WS2 containing 10^20.7 Nb atoms/cm³, grown at 1100 °C and anion richness 0.7 (0 = anion-poor, 1 = anion-rich) was studied in r2SCAN (remark: an upper limit), where its base-10 logarithm of the compensating charge per cubic centimeter equals 12.